crystal & space group & system & experimental value & functional & remark & computed band gap [eV] \\
\hline
Na$_2$SnWO$_6$ (sodium tin tungsten oxide) & R-3 & - & - & HSE06@PBE & - & 4.70 \\
Ga$_4$N$_3$P & P-6m2 & - & - & rev-vdW-DF2 & doubtful: the gap is so narrow that the bands may be crossed or inverted & 0.05 \\
Pb$_8$S$_2$Se$_5$Te & Pm & - & - & HSE06@PBE & - & 0.56 \\
Fe$_3$CoMn$_3$ intermetallic & Cm & - & - & DFT (LDA) & doubtful & 0.00 \\
SiO$_2$ & C2 & - & SiO2 (phase not stated): band gap 9.0 eV (indirect) & HSE06@PBE & - & 7.56 \\
GeTiO$_4$ & Cmmm & - & - & GW (G0W0 from PBE) & - & 2.88 \\
L12-ordered Fe$_3$Pt & - & [001] axis strained by +2%, remaining dimensions unchanged & - & DFT-PBE & - & 0.00 \\
YScAlN3 & Imm2 & -3% biaxial strain in the (010) plane & - & GLLB-SC & - & 1.91 \\